Computed values

r2SCAN+U run on NiBaLiF6 in Cc, No. 9 finished: electron effective mass = 31.00 m_e
r²SCAN run on CaSiN2 in Pna2_1, No. 33 finished: electron effective mass = 2.30 m_e
r²SCAN run on RhCeAs in Pnma, No. 62 finished: electron effective mass = 8.70 m_e
r²SCAN run on ZnMgS2 in Pmn2_1, No. 31 finished: electron effective mass = 0.26 m_e